Computed values

HSE06 gives the (0 1 0) surface plane of Au$_{6}$Ag$_{5}$Sn intermetallic (C2/m, monoclinic) (13.1 Å slab) a density of states within about 0.2 eV of the Fermi level of 0.229 states/eV per atom.